Calculated properties

When migration of the Pt_Ag–Va_Ag pair in Ag [Fm-3m] (path: the lowest for long-range travel) is calculated with DFT (PBEsol) (remark: a rival form or path lies close; this method missed its lab check), the diffusion barrier at -1.5% volume change under isotropic (hydrostatic) strain is 1.357 eV, the diffusion barrier at +1.5% volume change under isotropic (hydrostatic) strain is 1.295 eV, the activation energy for migration in the most favorable orientation, (111) biaxial strain of -2% is 1.330 eV, the activation energy for migration in the most favorable orientation, (111) biaxial strain of +2% is 1.253 eV, the lowest migration barrier over all orientations with uniaxial stress along [100] giving -1% strain is 1.296 eV and the lowest migration barrier over all orientations with uniaxial stress along [100] giving +1% strain is 1.256 eV.

When migration of the Ni_Zr–Va_Zr pair in rock-salt ZrN [Fm-3m] (path: the lowest for long-range travel) is calculated with DFT (PBEsol) (remark: a rival form or path lies close; not checked against measurements), the diffusion barrier at -1.5% volume change under isotropic (hydrostatic) strain is 2.844 eV, the diffusion barrier at +1.5% volume change under isotropic (hydrostatic) strain is 2.591 eV, the activation energy for migration in the most favorable orientation, (001) biaxial strain of -2% is 2.898 eV, the activation energy for migration in the most favorable orientation, (001) biaxial strain of +2% is 2.472 eV, the lowest migration barrier over all orientations with uniaxial stress along [100] giving -1% strain is 2.778 eV and the lowest migration barrier over all orientations with uniaxial stress along [100] giving +1% strain is 2.653 eV.